DFT results

Task: estimate the EV93 result for stannic oxide [P6₃/mmc].
Answer: mean electron mass 0.28 electron masses
As measured, SnO2 (rutile, P42/mnm) has an electron mass of 0.24 m_e.

Task: estimate the GGA-PBEsol result for Na₄H₄Cl₅F₃ [Cm].
Answer: mean electron mass 0.47 electron masses

Task: estimate the r²SCAN result for HgMg₃Te₄ [Cm].
Answer: mean electron mass 0.12 electron masses

Q: What does optB88-vdW give for Rb₂Hg₃Sn₂S₈ [P-1]?
A: The mean electron mass is 0.28 electron masses.

Task: estimate the r²SCAN result for FrRbK₂Br₂Cl₂ [P2/m].
Answer: mean electron mass 0.40 electron masses

Q: What does GGA-PBEsol give for Cd3Zn3S4Se2 [Cm]?
A: The mean electron mass is 0.11 electron masses.

Q: What does r²SCAN+D3(BJ) give for AgZn₂AlSe₄ [Fmm2]?
A: The mean electron mass is 0.14 electron masses.

Q: What does r²SCAN+D4 give for Rb₃AuI₂ [I4/mmm]?
A: The mean electron mass is 0.60 electron masses.

Task: estimate the r²SCAN+rVV10 result for GeBiSbTe₄ [Pm].
Answer: mean electron mass 0.21 electron masses

Task: estimate the GGA-PBEsol result for nickel molybdate [Cmcm].
Answer: mean electron mass 1.99 electron masses

Task: estimate the r²SCAN result for BaPdO₃ [P6₃mc].
Answer: mean electron mass 1.48 electron masses

Q: What does GGA-PBEsol give for Ga₂Ge₂O₇ [C2/c]?
A: The mean electron mass is 0.29 electron masses.